Computed values

- Cs4H4Te2O10·10H2O (P-1): DFT-r2SCAN ΔHf -1.21 eV atom⁻¹
- Ba4Ca3Sr4 (C2/m): DFT-r2SCAN ΔHf 0.00 eV atom⁻¹